First-principles data

## tetragonal GeSi₄C₄Sn in No. 82, +1.5% [001] uniaxial strain, lateral dimensions fixed
DFT-PBEsol results
strain energy: 2.555 meV per atom
uniaxial normal stress (compression negative): 4.159 GPa